Relaxed structures from a DFT study of these cases:
- an O vacancy with added N near the interface of HfO2 on GaN(0001)
- an O vacancy near the interface of HfO2 on GaN(0001)

They can include metastable forms and reference structures, such as a clean host or a free molecule. Learned potentials proposed many of the starting structures, and made any amorphous part.

A periodic cell (Ga75H4Hf36N76O72, charge +3, net moment 2 μB), relaxed in r2SCAN:
263
Lattice="11.4785 0 0 -0.4415 11.47 0 0.3635 -0.1144 23.3649" pbc="T T T"
N 8.921 2.599 0.049
N 6.695 0.412 0.087
N 5.755 3.343 0.068
N 2.536 3.963 0.097
N 10.956 4.729 0.114
N 4.89 6.34 0.062
N 1.797 7.011 0.086
N 10.222 7.875 0.107
N 0.976 10.244 0.1
N 0.543 1.573 0.159
N 6.971 8.617 0.188
N 4.145 9.32 0.186
N 8.001 5.619 0.263
N 9.304 10.92 0.331
N 3.651 0.957 0.375
Ga 4.345 4.537 0.726
Ga 0.541 8.424 0.715
Ga 8.777 9.081 0.746
Ga 8.459 0.838 0.79
Ga 10.716 2.908 0.81
Ga 7.517 3.78 0.794
Ga 1.242 5.257 0.797
Ga 9.818 6.101 0.837
Ga 5.82 10.064 0.839
Ga 2.781 10.575 0.773
Ga 5.371 1.602 0.902
Ga 2.224 2.186 0.892
Ga 6.623 6.845 0.944
Ga 3.52 7.571 0.863
Ga -0.363 11.375 0.995
N 4.436 4.568 2.711
N 0.506 8.391 2.703
N 8.869 9.135 2.73
N 8.46 0.766 2.753
N 5.37 1.537 2.82
N 2.258 2.252 2.827
N 10.669 3.004 2.776
N 7.566 3.812 2.754
N 1.349 5.316 2.755
N 9.771 6.101 2.782
N 6.654 6.852 2.843
N 3.57 7.608 2.789
N 5.817 9.971 2.791
N 2.722 10.658 2.758
N -0.382 11.414 2.886
Ga 6.705 0.267 3.436
Ga 3.6 0.973 3.416
Ga 8.896 2.536 3.416
Ga 5.789 3.332 3.406
Ga 2.689 4.054 3.403
Ga 11.078 4.801 3.418
Ga 8.012 5.588 3.431
Ga 4.879 6.328 3.429
Ga 1.792 7.103 3.398
Ga 10.217 7.897 3.387
Ga 7.119 8.663 3.421
Ga 4.051 9.408 3.401
Ga 0.976 10.138 3.433
Ga 9.301 10.915 3.419
Ga 0.496 1.749 3.469
N 6.708 0.245 5.379
N 3.61 0.995 5.369
N 0.501 1.77 5.415
N 8.906 2.538 5.384
N 5.811 3.316 5.359
N 2.715 4.069 5.365
N 11.095 4.826 5.388
N 8.015 5.602 5.381
N 4.914 6.357 5.378
N 1.819 7.121 5.36
N 10.221 7.897 5.357
N 7.136 8.653 5.378
N 4.053 9.407 5.362
N 0.958 10.166 5.388
N 9.331 10.935 5.373
Ga 11.54 -0.028 6.005
Ga 8.468 0.745 6.014
Ga 5.382 1.52 5.983
Ga 2.286 2.275 5.985
Ga 10.664 3.05 6.041
Ga 7.578 3.818 5.998
Ga 4.485 4.577 6.002
Ga 1.39 5.342 6
Ga 9.778 6.121 6.011
Ga 6.683 6.875 6.013
Ga 3.588 7.634 6
Ga 0.499 8.388 6.02
Ga 8.898 9.161 6.027
Ga 5.813 9.928 6.005
Ga 2.731 10.68 5.998
N 5.411 1.515 7.936
N 2.303 2.282 7.942
N 11.551 -0.004 7.974
N 8.485 0.742 7.974
N 10.685 3.065 8.048
N 7.599 3.824 7.955
N 4.513 4.581 7.956
N 1.409 5.354 7.973
N 9.777 6.136 7.985
N 6.693 6.883 7.985
N 3.595 7.641 7.969
N 0.5 8.395 7.987
N 8.909 9.183 7.994
N 5.821 9.929 7.963
N 2.736 10.692 7.952
Ga 3.646 1.012 8.542
Ga 2.748 4.065 8.545
Ga 6.72 0.231 8.597
Ga 0.565 1.757 8.582
Ga 8.879 2.522 8.57
Ga 5.839 3.293 8.565
Ga 11.118 4.9 8.596
Ga 8.014 5.605 8.609
Ga 4.92 6.372 8.598
Ga 1.838 7.142 8.61
Ga 7.145 8.674 8.625
Ga 4.061 9.423 8.591
Ga 0.965 10.191 8.565
Ga 10.209 7.914 8.655
Ga 9.36 10.954 8.656
N 3.681 1.027 10.479
N 5.879 3.281 10.514
N 2.793 4.06 10.494
N 0.973 10.212 10.508
N 6.757 0.223 10.56
N 0.596 1.795 10.623
N 8.895 2.513 10.566
N 11.134 4.916 10.616
N 8.002 5.599 10.585
N 4.899 6.378 10.578
N 1.82 7.143 10.612
N 10.202 7.931 10.639
N 7.145 8.691 10.585
N 4.058 9.435 10.559
N 9.39 10.979 10.642
Ga 10.68 3.074 10.844
Ga 2.426 2.297 11.136
Ga 4.56 4.55 11.11
Ga 1.501 5.307 11.128
Ga 6.683 6.921 11.144
Ga 0.494 8.474 11.146
Ga 2.739 10.736 11.091
Ga 11.609 -0.023 11.234
Ga 8.477 0.732 11.246
Ga 5.442 1.507 11.159
Ga 7.601 3.806 11.18
Ga 3.589 7.681 11.198
Ga 5.805 9.949 11.222
Ga 9.727 6.166 11.284
Ga 8.882 9.203 11.358
N 10.496 3.234 12.89
O 4.856 4.225 12.949
H 8.764 9.355 12.92
O 2.594 11.021 12.895
O 5.506 1.264 12.968
O 2.66 2.402 13.045
O 2.142 5.303 12.961
O 6.418 6.947 12.999
O 0.665 8.64 13.037
O 0.43 0.045 13.095
O 7.682 3.748 13.118
O 9.312 6.273 13.097
O 3.402 7.921 13.103
O 5.726 9.909 13.112
O 8.385 0.792 13.224
O 11.5 3.827 13.313
Hf 1.573 7.057 13.902
Hf 0.867 1.796 13.977
Hf 6.419 5.152 14.053
Hf 4.056 0.816 14.153
Hf 5.133 8.049 14.21
Hf 8.836 2.523 14.321
Hf 3.382 4.334 14.319
Hf 1.343 10.172 14.381
Hf 6.914 10.957 14.482
O 4.686 6.062 14.623
O 11.462 6.076 14.789
Hf 9.44 6.25 14.992
O 6.832 8.959 15.036
O 10.596 1.655 15.095
O 2.009 0.78 15.157
O 3.234 10.46 15.188
O 1.609 3.325 15.273
O 5.777 0.384 15.516
O 4.087 2.5 15.489
O 9.482 4.204 15.542
O 2.432 5.897 15.465
O 7.463 6.251 15.537
O 1.545 8.293 15.511
O 6.12 4.089 15.751
O -0.097 10.219 15.817
O 7.922 1.973 15.939
O 8.52 10.748 15.862
O 9.702 7.95 16.201
O 4.342 8.409 16.179
Hf 0.752 4.874 16.267
Hf 10.667 0.234 16.63
Hf 7.868 8.886 16.736
Hf 5.935 2.232 16.758
Hf 4.301 10.476 16.915
Hf 2.564 2.218 17.039
Hf 3 7.201 16.98
Hf -0.04 8.632 17.199
O 4.634 5.853 17.269
O 6.269 10.061 17.258
O 0.771 1.396 17.443
O 2.37 4.334 17.419
Hf 6.627 5.431 17.389
Hf 9.102 3.331 17.497
O 0.494 6.528 17.511
O 3.499 0.501 17.721
O 11.199 3.942 17.71
O 7.18 3.446 17.904
O 1.932 8.863 17.924
O 8.944 5.39 18.03
O 7.16 7.36 17.986
O 9.808 1.482 18.079
O 4.406 2.856 18.128
O 10.596 10.256 18.175
O 5.968 0.787 18.29
O 8.204 9.609 18.736
Hf 3.803 4.78 18.808
O 4.395 9.79 18.869
Hf 10.716 5.633 19.032
O 3.03 6.747 19.024
O 10.26 7.647 19.149
Hf 11.531 2.298 19.196
O 2.131 2.669 19.333
O 5.814 5.034 19.326
Hf 6.36 10.554 19.258
Hf 4.246 1.162 19.666
O 9.942 3.621 19.664
Hf 2.804 8.978 19.736
Hf 7.985 7.622 19.825
Hf 9.628 10.576 19.961
O 11.425 0.632 20.301
O 8.311 0.231 20.443
O 6.446 8.856 20.445
O 2.368 10.801 20.373
O 1.179 5.171 20.485
O 5.485 2.551 20.68
O 5.667 0.09 20.77
O 1.252 7.923 20.791
O 3.75 4.735 20.94
O 9.943 5.936 21.012
O 3.923 7.892 21.125
O 9.01 8.869 21.074
Hf 6.094 4.454 21.219
O 6.981 6.446 21.191
O 11.159 9.926 21.216
O 11.637 2.92 21.288
O 7.852 3.467 21.276
Hf 2.505 6.455 21.348
O 2.912 1.546 21.39
Hf 2.098 3.367 21.433
Hf 10.779 7.923 21.366
Hf 7.03 1.391 21.544
Hf 1.435 -0.013 21.668
Hf 9.912 3.91 21.713
Hf 5.723 7.988 22.093
H 8.242 5.758 22.642
H 3.995 0.948 22.724
H 9.76 10.803 22.683

A periodic cell (Ga75H4Hf36N76O72, charge +4, net moment 1 μB), relaxed in r2SCAN:
263
Lattice="11.4785 0 0 -0.4415 11.47 0 0.3635 -0.1144 23.3649" pbc="T T T"
N 6.694 0.413 0.089
N 8.924 2.597 0.062
N 5.755 3.344 0.077
N 2.537 3.961 0.098
N 10.957 4.724 0.125
N 4.886 6.341 0.069
N 1.794 7.008 0.081
N 10.217 7.872 0.107
N 0.977 10.243 0.102
N 0.539 1.567 0.171
N 6.962 8.616 0.192
N 4.143 9.319 0.196
N 7.997 5.619 0.268
N 9.301 10.916 0.331
N 3.651 0.955 0.379
Ga 4.343 4.538 0.722
Ga 0.536 8.42 0.707
Ga 8.774 9.078 0.742
Ga 8.459 0.838 0.789
Ga 10.715 2.908 0.818
Ga 7.518 3.779 0.793
Ga 1.241 5.256 0.792
Ga 9.816 6.1 0.835
Ga 5.821 10.073 0.831
Ga 2.776 10.578 0.78
Ga 5.37 1.606 0.9
Ga 2.223 2.188 0.887
Ga 6.617 6.844 0.943
Ga 3.513 7.566 0.855
Ga -0.369 11.368 0.994
N 4.435 4.567 2.711
N 0.505 8.389 2.701
N 8.867 9.133 2.73
N 8.46 0.764 2.755
N 5.37 1.536 2.821
N 2.258 2.25 2.825
N 10.67 3.001 2.784
N 7.567 3.811 2.757
N 1.349 5.314 2.753
N 9.771 6.099 2.782
N 6.653 6.851 2.843
N 3.568 7.607 2.784
N 5.816 9.972 2.785
N 2.722 10.657 2.763
N -0.383 11.41 2.886
Ga 6.707 0.266 3.438
Ga 3.602 0.972 3.419
Ga 8.897 2.534 3.421
Ga 5.791 3.331 3.408
Ga 2.69 4.051 3.404
Ga 11.08 4.799 3.421
Ga 8.013 5.585 3.433
Ga 4.88 6.325 3.428
Ga 1.792 7.1 3.399
Ga 10.217 7.893 3.388
Ga 7.119 8.658 3.421
Ga 4.053 9.403 3.401
Ga 0.977 10.133 3.435
Ga 9.3 10.911 3.422
Ga 0.498 1.745 3.472
N 6.707 0.245 5.379
N 3.61 0.996 5.368
N 0.501 1.768 5.415
N 8.905 2.538 5.385
N 5.81 3.318 5.358
N 2.713 4.069 5.364
N 11.094 4.826 5.388
N 8.014 5.603 5.381
N 4.912 6.358 5.374
N 1.818 7.122 5.359
N 10.219 7.897 5.356
N 7.134 8.654 5.375
N 4.052 9.406 5.358
N 0.957 10.166 5.387
N 9.329 10.935 5.374
Ga 11.538 -0.027 6.013
Ga 8.467 0.748 6.021
Ga 5.381 1.523 5.988
Ga 2.283 2.277 5.991
Ga 10.663 3.052 6.047
Ga 7.577 3.82 6.003
Ga 4.481 4.579 6.006
Ga 1.387 5.343 6.005
Ga 9.776 6.122 6.016
Ga 6.68 6.877 6.018
Ga 3.584 7.635 6.005
Ga 0.496 8.388 6.025
Ga 8.895 9.163 6.032
Ga 5.811 9.931 6.011
Ga 2.729 10.682 6.002
N 5.412 1.516 7.935
N 2.302 2.283 7.942
N 2.736 10.693 7.95
N 11.551 -0.004 7.975
N 8.485 0.742 7.974
N 10.685 3.065 8.045
N 7.599 3.824 7.955
N 4.512 4.582 7.955
N 1.409 5.355 7.972
N 9.777 6.136 7.984
N 6.692 6.884 7.983
N 3.594 7.641 7.967
N 0.499 8.396 7.986
N 8.909 9.184 7.993
N 5.82 9.93 7.962
Ga 3.647 1.012 8.547
Ga 6.721 0.231 8.602
Ga 0.565 1.758 8.589
Ga 8.88 2.522 8.577
Ga 5.84 3.294 8.569
Ga 2.749 4.065 8.55
Ga 11.118 4.899 8.601
Ga 8.015 5.605 8.613
Ga 4.92 6.372 8.603
Ga 1.838 7.141 8.615
Ga 7.146 8.674 8.631
Ga 4.062 9.422 8.596
Ga 0.965 10.191 8.57
Ga 10.209 7.913 8.66
Ga 9.361 10.954 8.663
N 3.682 1.029 10.478
N 5.879 3.283 10.513
N 2.793 4.062 10.495
N 0.974 10.213 10.508
N 6.757 0.224 10.559
N 0.596 1.796 10.62
N 8.896 2.514 10.566
N 11.134 4.915 10.615
N 8.003 5.601 10.584
N 4.899 6.38 10.578
N 1.82 7.144 10.61
N 10.203 7.931 10.637
N 7.146 8.693 10.585
N 4.058 9.436 10.558
N 9.391 10.98 10.643
Ga 10.68 3.075 10.851
Ga 2.426 2.299 11.14
Ga 4.559 4.551 11.114
Ga 1.501 5.309 11.132
Ga 6.684 6.923 11.146
Ga 0.495 8.475 11.148
Ga 2.74 10.739 11.092
Ga 11.61 -0.02 11.237
Ga 5.442 1.51 11.162
Ga 7.601 3.808 11.182
Ga 3.588 7.683 11.202
Ga 5.805 9.951 11.225
Ga 8.478 0.732 11.25
Ga 9.727 6.167 11.285
Ga 8.883 9.203 11.361
N 10.5 3.235 12.892
O 4.857 4.226 12.949
H 8.768 9.353 12.922
O 2.596 11.028 12.892
O 5.51 1.269 12.968
O 2.658 2.408 13.045
O 2.141 5.307 12.961
O 6.419 6.949 12.997
O 0.667 8.641 13.036
O 0.433 0.053 13.095
O 7.682 3.749 13.114
O 9.316 6.272 13.095
O 3.401 7.923 13.103
O 5.725 9.913 13.11
O 8.387 0.792 13.221
O 11.498 3.834 13.317
Hf 1.573 7.058 13.907
Hf 0.868 1.803 13.984
Hf 6.42 5.155 14.052
Hf 4.058 0.822 14.153
Hf 5.135 8.051 14.206
Hf 8.835 2.524 14.317
Hf 3.382 4.338 14.319
Hf 1.347 10.178 14.373
Hf 6.914 10.96 14.483
O 4.687 6.063 14.622
O 11.465 6.077 14.795
Hf 9.442 6.25 14.991
O 6.835 8.962 15.029
O 10.595 1.659 15.099
O 2.015 0.785 15.158
O 3.236 10.461 15.182
O 1.61 3.333 15.277
O 5.775 0.389 15.514
O 4.09 2.508 15.486
O 9.472 4.203 15.537
O 2.435 5.902 15.472
O 7.465 6.259 15.534
O 1.543 8.298 15.514
O 6.131 4.091 15.751
O -0.096 10.225 15.805
O 7.927 1.968 15.938
O 8.523 10.748 15.859
O 9.703 7.951 16.199
O 4.347 8.413 16.174
Hf 0.755 4.881 16.279
Hf 10.666 0.232 16.626
Hf 7.869 8.886 16.728
Hf 5.936 2.234 16.754
Hf 4.301 10.479 16.909
Hf 2.566 2.219 17.033
Hf 3.015 7.206 16.979
Hf -0.031 8.638 17.174
O 4.643 5.857 17.27
O 6.27 10.067 17.25
O 0.773 1.396 17.44
O 2.367 4.336 17.434
Hf 6.644 5.428 17.384
Hf 9.101 3.314 17.483
O 0.471 6.531 17.524
O 3.499 0.503 17.713
O 11.192 3.935 17.707
O 7.184 3.437 17.906
O 1.936 8.859 17.92
O 8.933 5.376 18.025
O 7.16 7.364 17.981
O 9.811 1.471 18.083
O 4.408 2.86 18.124
O 10.6 10.244 18.17
O 5.964 0.79 18.291
O 8.2 9.612 18.733
Hf 3.816 4.784 18.801
O 4.393 9.789 18.863
Hf 10.695 5.622 19.031
O 3.038 6.751 19.031
Hf 11.537 2.294 19.188
O 10.211 7.626 19.179
Hf 6.356 10.56 19.248
O 2.147 2.642 19.334
O 5.831 5.037 19.321
Hf 4.238 1.167 19.656
O 9.947 3.611 19.667
Hf 2.802 8.984 19.73
Hf 7.979 7.639 19.815
Hf 9.627 10.575 19.954
O 11.421 0.631 20.298
O 8.308 0.232 20.438
O 6.438 8.867 20.444
O 2.356 10.808 20.358
O 1.198 5.152 20.476
O 5.484 2.553 20.676
O 5.659 0.091 20.767
O 1.24 7.915 20.778
O 3.767 4.739 20.938
O 9.97 5.907 21.034
O 3.917 7.907 21.135
O 9.001 8.88 21.084
Hf 6.099 4.45 21.204
O 6.98 6.455 21.194
O 11.16 9.924 21.214
O 11.653 2.91 21.295
O 7.856 3.458 21.282
Hf 2.503 6.454 21.325
O 2.916 1.538 21.403
Hf 2.113 3.366 21.416
Hf 10.767 7.92 21.354
Hf 7.025 1.386 21.532
Hf 1.43 -0.01 21.654
Hf 9.92 3.897 21.708
Hf 5.724 7.982 22.076
H 8.245 5.751 22.643
H 3.994 0.942 22.727
H 9.758 10.796 22.684

A periodic cell (Ga75H4Hf36N76O72, charge +3), relaxed in r2SCAN:
263
Lattice="11.4785 0 0 -0.4415 11.47 0 0.3635 -0.1144 23.3649" pbc="T T T"
N 6.694 0.415 0.088
N 8.923 2.599 0.055
N 5.754 3.349 0.071
N 2.537 3.967 0.099
N 10.957 4.728 0.117
N 4.886 6.348 0.071
N 1.799 7.013 0.092
N 10.222 7.874 0.1
N 0.977 10.245 0.1
N 0.545 1.576 0.163
N 6.97 8.621 0.193
N 4.144 9.324 0.193
N 7.998 5.622 0.266
N 9.305 10.921 0.326
N 3.651 0.96 0.38
Ga 4.345 4.543 0.726
Ga 0.538 8.424 0.712
Ga 8.78 9.081 0.739
Ga 8.46 0.839 0.789
Ga 10.716 2.91 0.813
Ga 7.518 3.782 0.792
Ga 1.24 5.259 0.798
Ga 9.817 6.102 0.834
Ga 5.819 10.071 0.84
Ga 2.78 10.58 0.778
Ga 5.371 1.608 0.9
Ga 2.224 2.189 0.894
Ga 6.622 6.848 0.946
Ga 3.518 7.577 0.869
Ga -0.363 11.378 0.991
N 4.432 4.573 2.712
N 0.502 8.395 2.703
N 8.866 9.139 2.727
N 8.457 0.767 2.752
N 5.366 1.541 2.82
N 2.255 2.256 2.828
N 10.666 3.008 2.778
N 7.562 3.816 2.754
N 1.345 5.32 2.755
N 9.768 6.105 2.779
N 6.65 6.856 2.845
N 3.565 7.614 2.794
N 5.812 9.975 2.792
N 2.717 10.663 2.763
N -0.385 11.417 2.883
Ga 6.702 0.272 3.436
Ga 3.596 0.978 3.418
Ga 8.892 2.539 3.414
Ga 5.785 3.337 3.406
Ga 2.685 4.058 3.405
Ga 11.074 4.806 3.418
Ga 8.009 5.592 3.431
Ga 4.875 6.333 3.431
Ga 1.786 7.107 3.401
Ga 10.213 7.9 3.388
Ga 7.117 8.667 3.42
Ga 4.047 9.413 3.405
Ga 0.97 10.142 3.435
Ga 9.298 10.917 3.418
Ga 0.492 1.752 3.468
N 6.699 0.251 5.378
N 3.6 1.002 5.371
N 0.493 1.774 5.411
N 8.897 2.542 5.378
N 5.801 3.323 5.357
N 2.705 4.074 5.366
N 11.087 4.833 5.384
N 8.009 5.608 5.379
N 4.905 6.364 5.378
N 1.81 7.128 5.362
N 10.214 7.902 5.357
N 7.129 8.66 5.377
N 4.044 9.413 5.364
N 0.949 10.172 5.391
N 9.325 10.941 5.372
Ga 11.532 -0.018 6.012
Ga 8.461 0.751 6.013
Ga 5.372 1.527 5.984
Ga 2.273 2.282 5.991
Ga 10.656 3.057 6.039
Ga 7.57 3.824 5.995
Ga 4.474 4.583 6.003
Ga 1.38 5.348 6.004
Ga 9.771 6.127 6.013
Ga 6.675 6.882 6.013
Ga 3.578 7.64 6.004
Ga 0.49 8.394 6.026
Ga 8.891 9.168 6.029
Ga 5.805 9.934 6.006
Ga 2.721 10.687 6.003
N 5.397 1.52 7.935
N 2.285 2.29 7.947
N 7.587 3.831 7.947
N 11.541 0.009 7.98
N 8.474 0.746 7.967
N 10.671 3.075 8.028
N 4.499 4.588 7.955
N 1.398 5.36 7.974
N 9.769 6.143 7.984
N 6.682 6.891 7.982
N 3.582 7.647 7.972
N 0.49 8.404 7.992
N 8.9 9.19 7.994
N 5.809 9.935 7.961
N 2.725 10.699 7.954
Ga 3.63 1.021 8.546
Ga 6.71 0.238 8.593
Ga 0.539 1.779 8.602
Ga 8.873 2.53 8.568
Ga 5.829 3.301 8.559
Ga 2.736 4.072 8.551
Ga 11.106 4.898 8.603
Ga 8.005 5.611 8.604
Ga 4.91 6.378 8.598
Ga 1.825 7.145 8.618
Ga 7.136 8.681 8.624
Ga 4.05 9.43 8.593
Ga 0.953 10.202 8.572
Ga 10.199 7.92 8.66
Ga 9.351 10.962 8.658
N 3.659 1.038 10.481
N 8.869 2.518 10.535
N 5.86 3.29 10.504
N 2.78 4.067 10.499
N 0.96 10.224 10.515
N 6.74 0.227 10.553
N 0.568 1.819 10.63
N 11.122 4.937 10.606
N 7.991 5.608 10.579
N 4.888 6.386 10.577
N 1.808 7.148 10.62
N 10.19 7.944 10.644
N 7.135 8.699 10.582
N 4.045 9.442 10.559
N 9.379 10.99 10.644
Ga 10.636 3.108 10.933
Ga 5.426 1.517 11.15
Ga 4.547 4.558 11.111
Ga 1.482 5.304 11.141
Ga 6.674 6.928 11.139
Ga 2.728 10.746 11.092
Ga 11.598 -0.001 11.242
Ga 8.462 0.747 11.23
Ga 2.401 2.308 11.151
Ga 7.586 3.808 11.158
Ga 3.578 7.686 11.198
Ga 0.485 8.483 11.152
Ga 5.793 9.956 11.22
Ga 9.717 6.175 11.279
Ga 8.869 9.216 11.357
N 10.447 3.228 12.872
O 4.877 4.229 12.945
H 8.744 9.371 12.922
O 2.602 11.024 12.898
O 5.508 1.276 12.956
O 2.168 5.305 12.961
O 6.417 6.955 12.994
O 0.671 8.641 13.042
O 0.441 0.069 13.101
O 2.672 2.407 13.059
O 7.698 3.752 13.098
O 9.299 6.26 13.095
O 3.405 7.923 13.105
O 5.728 9.909 13.11
O 8.384 0.793 13.217
O 11.517 3.733 13.316
Hf 1.583 7.049 13.898
Hf 0.894 1.796 14.03
Hf 6.435 5.161 14.046
Hf 4.081 0.813 14.157
Hf 5.134 8.05 14.211
Hf 8.846 2.523 14.296
Hf 3.399 4.331 14.313
Hf 1.366 10.166 14.382
Hf 6.936 10.938 14.472
O 4.699 6.058 14.626
O 11.471 6.041 14.754
Hf 9.448 6.238 14.991
O 6.839 8.949 15.033
O 10.607 1.649 15.111
O 2.052 0.764 15.179
O 3.268 10.439 15.177
O 1.665 3.313 15.302
O 5.81 0.378 15.505
O 4.124 2.493 15.494
O 9.48 4.202 15.528
O 2.437 5.888 15.465
O 7.471 6.265 15.535
O 1.55 8.282 15.511
O 6.164 4.084 15.743
O -0.081 10.217 15.811
O 8.534 10.73 15.857
O 7.97 1.979 15.985
O 9.714 7.942 16.191
O 4.355 8.395 16.186
Hf 0.755 4.856 16.259
Hf 10.673 0.222 16.632
Hf 7.876 8.867 16.733
Hf 5.967 2.226 16.755
Hf 4.321 10.472 16.914
Hf 2.588 2.215 17.047
Hf 3.02 7.182 16.979
Hf -0.027 8.624 17.183
O 4.645 5.831 17.264
O 6.283 10.05 17.256
O 0.787 1.389 17.44
O 2.36 4.341 17.448
Hf 6.648 5.419 17.388
Hf 9.098 3.283 17.462
O 0.465 6.508 17.497
O 3.512 0.489 17.72
O 11.188 3.916 17.689
O 7.188 3.438 17.926
O 1.933 8.837 17.924
O 8.937 5.369 17.993
O 7.17 7.352 17.991
O 9.824 1.452 18.096
O 4.421 2.853 18.126
O 10.609 10.237 18.172
O 5.975 0.776 18.282
O 8.21 9.605 18.735
Hf 3.815 4.774 18.813
O 4.403 9.775 18.862
Hf 10.673 5.613 19
O 3.05 6.742 19.026
Hf 11.543 2.29 19.189
O 10.231 7.626 19.156
O 2.157 2.637 19.334
O 5.833 5.04 19.324
Hf 6.367 10.553 19.255
Hf 4.247 1.161 19.664
O 9.952 3.612 19.659
Hf 2.811 8.966 19.73
Hf 7.979 7.636 19.832
Hf 9.639 10.571 19.955
O 11.432 0.627 20.302
O 8.317 0.225 20.442
O 2.372 10.79 20.364
O 1.238 5.139 20.506
O 6.448 8.865 20.454
O 5.496 2.546 20.674
O 5.671 0.086 20.765
O 1.26 7.896 20.787
O 3.791 4.726 20.951
O 9.968 5.911 21.011
O 3.932 7.896 21.128
O 9.019 8.872 21.081
Hf 6.1 4.45 21.211
O 6.985 6.451 21.201
O 11.178 9.911 21.199
O 11.651 2.912 21.285
O 7.862 3.457 21.278
O 2.926 1.53 21.395
Hf 2.112 3.361 21.433
Hf 2.528 6.445 21.359
Hf 10.785 7.908 21.351
Hf 7.035 1.386 21.538
Hf 1.444 -0.022 21.658
Hf 9.923 3.898 21.706
Hf 5.725 7.989 22.098
H 8.242 5.755 22.642
H 3.992 0.949 22.729
H 9.758 10.806 22.678
